* extra F atom on IrAl(110) (Al/Ir termination) at a pre-existing F coverage of 11.7 nm⁻², 1.02 nm² cell: RPBE//rev-vdW-DF2 (remark: the same calculation in rev-vdW-DF2 missed its lab check on clean surfaces; the surface itself rearranges; the layer rearranges into a lower form than its reference; an adsorbed state may be short-lived; the layer has a lower arrangement that the search missed; may include a further rebuilding of the surface) adsorption energy (negative values indicate binding) -3.84 eV, ΔE_ads relative to the clean surface (positive = weaker adsorption) 0.27 eV
* ZnO, Hᵢ–F_O center, net spin 1 μB at charge +1 and 0 μB at charge 0: HSE06 (remark: one charge is never the lowest (negative U); the pair isn't bound at some charges; such values missed their lab check) E(q = +1, R_eq of q = 0) − E(q = +1, R_eq of q = +1) 1.06 eV, E(q = 0, R_eq of q = +1) − E(q = 0, R_eq of q = 0) 1.20 eV
* zircon (ZrSiO₄), Va_Si center, net spin 1 μB at charge -1 and 0 μB at charge -2, in a metastable form at charge -1: HISS + one-dimensional multiphonon theory with HSE06 coupling (remark: one charge is never the lowest (negative U); from an extrapolated curve; other routes probably dominate; depends on where the coupling is taken; such values missed their lab check badly, and real capture can be far faster) σ_p (direct multiphonon, 300 K, q = -2) 1.8e-18 cm²
* polar orthorhombic HfO₂ (#29), Oᵢ–Oᵢ center, charge 0, at a 3-fold site of O, C1 symmetry, local vibrational mode: the highest of 2, mainly a stretch of O-O: HSE06 at r2SCAN's lattice (remark: its lab check passed, but had no case like this) harmonic vibrational frequency 1048 cm⁻¹
* F-terminated Ge(110) (one F per surface Ge atom), etch step (*Ge)(*GeF)2GeF + HCl(g) → (*Ge)(*GeF)GeClF + *GeHF (HCl breaking the Ge-Ge chain bond), 1.36 nm² cell: HSE06-D3(BJ)//r2SCAN+rVV10 (remark: not checked against measurements) adsorption energy E_ads before reaction (negative = exothermic) -0.28 eV, ΔE_rxn from isolated reactants to product 0.56 eV
* W(110) with a (2×1) half-layer of O in threefold hollows, band of the symmetric C-H stretch of CH3 bonded to N (one mode per cell) at the reacting site after the step SiMe3(NMe2) → SiMe3* + NMe2*, 1.1 nm² cell: rev-vdW-DF2 (remark: the product may have lower forms) mean length of the bonds involved in the stretch 1.104 Å
* pristine (001) facet of C54-type TiSi₂, surface Si atom (bonded to 4 Ti and 3 Si, and to Zn of the adsorbate; level with the adsorbate-free surface's top heavy atom; one of 2 alike) beside intact adsorbed ZnMe2, coverage 0.64 per nm²: RPBE ΔSCF on r2SCAN+rVV10 geometries (remark: its lab check passed, but had no case like this; the thin slab distorts; the surface is metastable, as it has a lower form) Si 2p3/2 binding energy (referenced to the Fermi level, calibrated to one measured line) 99.06 eV, E_B(Si 2p3/2) − E_B(substrate Si 2p3/2) -0.02 eV
* HfCpCl2 adsorbed on Si-terminated HfSi(210) (axes b < c < a): r2SCAN+rVV10//rev-vdW-DF2 (remark: the same calculation in rev-vdW-DF2 missed its lab check) formation energy relative to Hf(s), CH₄(g), HCl(g) and H₂(g) -0.21 eV
* monoclinic As₂Te₃, Sr_As center, on the 4i site with 6 Te neighbours at a mean 2.87 Å: r2SCAN+rVV10 (remark: this charge state isn't settled) nearest-neighbour Sr–Te distance, charge state +1 3.23 Å, off-centre displacement of the Sr atom at charge +1 0.79 Å, nearest-neighbour Sr–Te distance, charge state -1 3.15 Å, off-centre displacement of the Sr atom at charge -1 0.20 Å
* polar orthorhombic (Pca21) ZrO2 with Zn on 3.12% of the cation sites and compensating vacancies on 1.56% of the O sites, (111) film at +2% biaxial strain, one quasi-random Zr31ZnO63 cell, uniform polarization reversal with the polar and spacer layers swapping roles: r2SCAN+rVV10 (remark: this method missed its lab check; real films switch at far lower fields) E_c (intrinsic, max. path slope, forward) 5.8 MV/cm, ideal coercive field from the steepest point of the switching energy profile, backward 4.8 MV/cm
* Pd_2 on clean TiC(100), lowest form found, unreacted with the surface: r2SCAN+rVV10 (remark: this method missed its lab check; this method wrongly makes the bulk metal magnetic) energy per atom relative to the bulk metal 0.70 eV
* short-circuited WN(0001)/Al₀.₈₆Sc₀.₁₄N(0001)/WN(0001) capacitor with a wurtzite film and W-terminated electrodes, 8 cation planes thick, ordered alloy with zigzag chains of the rarer cation, NiAs-type WN strained to fit the film, abrupt single-domain model: r2SCAN+rVV10 (remark: not checked against measurements) out-of-plane electric field in the film (negative when opposite to the polarization) 4.3 MV/cm